Calculated properties

a mean-field microkinetic model on r²SCAN+rVV10//rev-vdW-DF2 (worse than guessing on published processes) gives thermal ALD of NiSi on Ni/Si-terminated NiSi(010) (axes b < a < c) from Ni(iPr-amd)2, then Si2H6 (doses: 10 Pa for 2 s then 100 Pa for 10 s, with 5 s purges, iPr-amd: N,N'-diisopropylacetamidinate) (remark: this model missed its lab check; growth from the precursor alone may be false; the precursor already loosens a ligand as it lands; the model has no sink for the precursor's carbon, so any that stays limits growth; saturation is unsure, as dense layers rebuild the surface; no growth of NiSi, with solid C favoured; that may be false, as this functional puts deposition too far uphill) a net Ni deposition per ALD cycle at 200 °C of 0.00 atoms/nm² and a net Si deposition per ALD cycle at 200 °C of 0.00 atoms/nm².